Computed values

Task: estimate the r2SCAN result for an O atom (bonded to 2 Ga and 1 Zn; 3.70 Å from the defect) at interstitial H (charge +1; as a hydroxyl; nearest metals Ga at 2.4 Å, In at 2.6 Å, Zn at 2.7 Å, Zn at 2.7 Å and Ga at 2.9 Å) in InGaZnO4 quenched into the amorphous state at 3 K ps⁻¹ (remark: such values missed their lab check; a learned potential made the glass).
Answer: quadrupole coupling C_Q of ¹⁷O 5.97 MHz and field-gradient asymmetry η 0.42